Computed values

B2GP-PLYP-D3(BJ)//ωB97X-D3(BJ) run on gaseous MoCp2Cl⁺, singlet, cation of: chlorobis(cyclopentadienyl)molybdenum (remark: a ground state's spin is unsure) finished: electronic energy of the triplet state with respect to the singlet state = 0.23 eV
optB88-vdW//rev-vdW-DF2 run on Langmuir–Hinshelwood step acac(a) + CH3OH(a) → Hacac(a) + CH3O(a) over Mo(110), Hacac: acetylacetone (enol), acac: acetylacetonate (remark: not checked against measurements) finished: reaction energy with each species adsorbed separately = -0.23 eV
CCSD(T)//ωB97X-D3(BJ) run on the gas-phase dissociative ionization e⁻ + TiCl3(NH2) → TiCl2(NH2)⁺ + Cl + 2 e⁻ (remark: not checked against measurements; some of this molecule's thresholds have a large triples correction) finished: 0 K thermochemical threshold energy = 12.11 eV
B3LYP-D4/C-PCM run on second transition state in the aqueous cleavage of the Si-N bond of Si(NH2)3-NH2 (a cluster model of silicon nitride) by OH⁻ with N(CH3)4⁺, 3 further explicit waters, etchant at 1 mol/L, its parts already together, associative path; at this point: H transfer finished: silicon–nitrogen separation along the bond to the leaving group = 1.926 angstrom, imaginary-mode frequency ν_i (magnitude) = 950 cm⁻¹
RPBE//rev-vdW-DF2 run on the reaction RuH2(PF3)4(g) + 2 O2(g) → Ru(s) + 4 POF3(g) + H2(g) (remark: this method missed its lab check, putting depositions too far uphill) finished: electronic energy change of the reaction, ΔE = -8.63 eV, ΔG at 200 °C with each gas at 1 bar = -9.74 eV, ΔG at 300 °C with each gas at 1 bar = -9.96 eV, ΔG at 400 °C with each gas at 1 bar = -10.17 eV
harmonic transition-state theory on RPBE//rev-vdW-DF2 run on the reaction CH3I* → CH3* + I* on Si-terminated CoSi2(111) (remark: the reactant is unbound in this method, so this means little) finished: log10(k_1/s⁻¹), forward step, T = 200 °C = 5.3, log10(k_1/s⁻¹), forward step, T = 300 °C = 6.6, log10(k_1/s⁻¹), forward step, T = 400 °C = 7.6
r2SCAN + T-matrix and Boltzmann transport run on β-gallium sesquioxide, Sb_Ga center, Ga(oct) site, charge state 0, [defect] = 1 × 10²⁰ cm⁻³, 300 K, Boltzmann transport in the RTA (remark: this method missed its lab check) finished: phonon frequency at 50% cumulative lattice thermal conductivity = 2.3 THz, phonon mean free path (MFP) at which cumulative κ reaches 50% of the total = 49 nm
RPBE run on Al2La (Fd-3m), Al-La divacancy (remark: not checked against measurements) finished: association energy for Al vacancy and La vacancy (isolated defects minus complex) = 0.24 eV
r2SCAN on HSE06 geometries run on alpha-Al2O3 (R-3c), F on O's site next to interstitial H, charge +1, spin 1/2, about C1 symmetry, nucleus: Al with 5 O at 1.86 to 1.95 Å, 1 H at 1.93 Å and 1 F at 2.03 Å, 1.93 Å from the atom with the most spin (remark: this charge is never the stable one; the isotropic part lacks core polarization) finished: ²⁷Al Fermi contact coupling A_iso = -21.2 MHz, ²⁷Al dipolar hyperfine coupling b (A_∥ = a_iso + 2b) = 3.64 MHz
LAK on r2SCAN geometries run on low-density amorphous InGaZnO4 (5.53 g/cm³), O atom (bonded to 2 In, 1 Ga and 1 Zn at 1.84 to 2.25 Å), undefected host, quenched structure no. 2 (remark: such values missed their lab check; a learned potential made the glass) finished: nuclear quadrupole coupling constant C_Q of ¹⁷O = -1.76 MHz
DD-PBE0 on HSE06 geometries run on diamond cubic elemental silicon, (Sn_Si + N_Si) complex, charge 0, spin 1/2, about C3v symmetry, nucleus: Si with 4 Si at 2.35 to 2.36 Å, 6.0 Å from the atom with the most spin, mean of 3 alike finished: Voronoi spin population of the atom = 0.016 electrons
r²SCAN run on Aurivillius-phase strontium bismuth tantalum oxide (Cmc21, no. 36), K_Bi center (remark: the spin is unsure; this charge state isn't settled) finished: μ_K in the PAW sphere at defect charge state q = +3 = 0.00 Bohr magnetons, μ_K in the PAW sphere at defect charge state q = +2 = 0.00 Bohr magnetons, μ_K in the PAW sphere at defect charge state q = +1 = 0.00 Bohr magnetons
LC-ωPBE-D3(BJ)/SMD//B3LYP-D4 with no outer waters and a literature proton hydration energy run on acid ionization [WO(C6H4O2)(OH)2(H2O)](aq) ⇌ H⁺(aq) + [WO2(C6H4O2)(OH)(H2O)]⁻(aq), ligand, in any protonation state: catecholate (remark: the same calculation in ωB97M-V/SMD missed its lab check; the method's mean absolute error on like measurements is 4.1 log units) finished: pKa value at 25 °C = 1.5
HISS run on V_O defect in the interface region of a-HfO2 on a-In3GaZn2O8, 3.4 Å deep in a-HfO2 from interface 1, bonded to 3 Hf, for E_F at the valence band edge of a-In3GaZn2O8 and O2 molecules as the reservoir (remark: one site in one model; not checked against measurements) finished: defect formation energy in charge state 0 = 6.44 eV
rev-vdW-DF2 on r2SCAN+rVV10 geometries run on fluorine-doped silicate glass (SiOF) with 7 at% F (Si36F8O68 supercell), one Kr atom, site of lowest insertion energy in one supercell, nearest atom of the unperturbed glass 3.3 Å from its center, tightest contact Kr–F 3.32 Å (remark: not checked against measurements; the glass is a bond-switching model) finished: E(host + dissolved gas) − E(host) − E(free gas) = -0.28 eV
r2SCAN+rVV10 run on a shorted capacitor of tetragonal (P4mm) PbTiO3 (001) between Rh(001) electrodes, 17 cation planes thick, ending in PbO, fcc Rh strained to fit the film, abrupt single-domain model, planes counted from the interface that the polarization points away from (remark: not checked against measurements) finished: out-of-plane polar cation–anion displacement δ_z in cation plane 1 = 0.51 angstrom, out-of-plane polar cation–anion displacement δ_z in cation plane 2 = 0.32 angstrom, out-of-plane polar cation–anion displacement δ_z in cation plane 3 = 0.47 angstrom, out-of-plane polar cation–anion displacement δ_z in cation plane 4 = 0.34 angstrom, out-of-plane polar cation–anion displacement δ_z in cation plane 5 = 0.47 angstrom, out-of-plane polar cation–anion displacement δ_z in cation plane 6 = 0.34 angstrom